Q: What does DFT (PBEsol) give for rock salt Zn0.67Mg0.33O with Se on 8.33% of the anion sites (stress-free, one quasi-random Zn32Mg16O44Se4 cell) (remark: the same calculation in r2SCAN+rVV10 missed its lab check)?
A: The energy difference from the wurtzite phase, E − E$_{wurtzite}$ is 169.6 meV per formula unit.

Task: estimate the DFT (PBEsol) result for a 5-atom Zn cluster on TiN(111), with a full layer of NH in the places of the next N (lowest form found, unreacted with the surface) (remark: the same calculation in r2SCAN+rVV10 missed its lab check; an idealized termination).
Answer: cluster binding energy per atom vs. separated adatoms on the surface (positive = bound) 0.47 eV, single-atom removal energy, referenced to an isolated adatom on the surface 0.68 eV, energy per atom relative to the bulk metal 0.98 eV and binding energy per atom relative to free atoms (positive = bound) 0.60 eV

Q: What does PBE0-D3(BJ)//ωB97X-D3(BJ) give for the gas-phase dissociative ionization e⁻ + Cu(Me-amd)2 → Cu(Me-amd) + Me-amd⁺ (rearranged) + 2 e⁻ (Me-amd: N,N'-dimethylacetamidinato) (remark: not checked against measurements)?
A: The 0 K thermochemical limit for the reaction is 11.13 eV.

Q: What does r2SCAN meta-GGA give for an Y–N defect pair (Y$_{\mathrm{Hf}}$–N$_{\mathrm{O}}$) in HfSiO$_4$ in I4$_1$/amd (charge 0, Cs symmetry)?
A: The length of the defect's N-Si bond is 1.755 Å and the net spin magnetic moment is 2 μB.

Q: What does r²SCAN+rVV10//rev-vdW-DF2 give for Al(CH$_3$)$_2$Cl_ad on the CoAl(110) facet terminated by both Al and Co and already bearing Cl adatoms at an areal density of 6.6 nm⁻² (0.91 nm² cell) (remark: the same calculation in rev-vdW-DF2 missed its lab check on clean surfaces; the energy of spin polarization is rev-vdW-DF2's; an adsorbed state may be short-lived; the slab's lower magnetic state isn't used)?
A: The E$_{ads}$ (negative if bound) is -0.50 eV.

Task: estimate the r²SCAN ΔSCF on r²SCAN+rVV10 geometries result for a surface Cu atom (bonded to 9 Cu, and to O of the adsorbate; 0.1 Å above the adsorbate-free surface's top heavy atom; one of 3 alike) beside intact adsorbed HO2 on bare Cu(111) (coverage 1.14 per nm²) (remark: at best metastable, as a reacted form is lower).
Answer: BE(Cu 2p3/2) relative to the Fermi edge with single-line experimental calibration 932.42 eV, Cu 2p3/2 CLS relative to the substrate component -0.38 eV, Cu 2p3/2 XPS shift due to initial-state effects, measured from the substrate's own peak -0.28 eV and final-state contribution to the Cu 2p3/2 core-level shift relative to the substrate peak -0.10 eV

Q: What does optB88-vdW//rev-vdW-DF2 give for MoO$_2$Cl$_2$* on Si-terminated Mo$_3$Si(110) precovered by CH$_3$* at 7.4 nm⁻² (1.35 nm² cell) (remark: the same calculation in rev-vdW-DF2 missed its lab check on clean surfaces; the surface itself rearranges; the layer rearranges into a higher form than its reference, and a lower one may exist; the layer has a lower arrangement that the search missed)?
A: The E$_{ads}$ (negative if bound) is -1.28 eV.

Q: What does r2SCAN meta-GGA give for a Pt-for-Mg substitution in ordered Mg$_{0.5}$Zn$_{0.5}$O in Pmc2$_1$ (an ordered alloy) (remark: this charge state isn't settled)?
A: The d$_{min}$(Pt–O), q = +1 is 2.08 Å, the platinum displacement from the lattice site in the +1 charge state is 0.09 Å, the d$_{min}$(Pt–O), q = 0 is 2.02 Å and the platinum displacement from the lattice site in the 0 charge state is 0.52 Å.